Q: What does r²SCAN give for intermetallic Mg$_3$Zn$_2$Al (#227)?
A: The compression modulus is 60 GPa.

Q: What does r²SCAN give for ZrCu2As2 (P-3m1)?
A: The C$_{abs}$/V of a small sphere in water (400–700 nm) is 11 μm²/μm³ and the C$_{abs}$/V of a small sphere in water (700–1350 nm) is 5.5 μm²/μm³.

Q: What does r²SCAN give for the lutetium protactinium oxide LuPa$_2$O$_6$ (#71)?
A: The ΔE$_f$ is -3.9 eV per atom.

Q: What does r2SCAN+rVV10 give for Fr2RbYBr6 (Fm-3m)?
A: The E$_{hull}$ is 31 meV per atom, the ρ is 4.35 g/cc and the formation energy with SOC is -2.075 eV per atom.